Computed values

orthorhombic HfW2TiSi4 (Pmm2, no. 25) was studied in SevenNet-l3i5 (machine-learned potential) (remark: without LO-TO splitting), where its highest optical phonon frequency at Γ equals 386 cm^-1.
Within LDA, a nanosheet of ScTeCl (uniaxial ΔL/L_0 = +3.6% along the in-plane direction orthogonal to a shortest lattice vector) (remark: without LO-TO splitting) is found to have a highest optical phonon frequency at Γ of 454 cm^-1.
Within PET-OMat-S (machine-learned potential), orthorhombic TeSeO6 (Pmma, no. 51) (remark: without LO-TO splitting) is found to have a highest optical phonon frequency at Γ of 813 cm^-1.
Within GFN1-xTB (tight binding), Ga4Al2P3As3 (Cm) (remark: without LO-TO splitting) is found to have a highest optical phonon frequency at Γ of 392 cm^-1.
Within PBE, rhombohedral strontium nitride bromide (R-3m, no. 166) (remark: without LO-TO splitting) is found to have a highest optical phonon frequency at Γ of 359 cm^-1.
hexagonal PtPdP (P-62m, no. 189) was studied in PET-OMat-S (machine-learned potential) (remark: without LO-TO splitting), where its highest optical phonon frequency at Γ equals 359 cm^-1.
half-Heusler BiNiLu (F-43m, no. 216) (-1% (001) biaxial strain) was studied in MACE-MPA-0+D3(BJ) (machine-learned potential) (remark: without LO-TO splitting), where its highest optical phonon frequency at Γ equals 174 cm^-1.
Within AM05, tetragonal ScLaN2 (P4/mmm, no. 123) (remark: doubtful: differences from other cells or methods may come from unequal k-meshes, smearings or other settings; without LO-TO splitting) is found to have a highest optical phonon frequency at Γ of 477 cm^-1.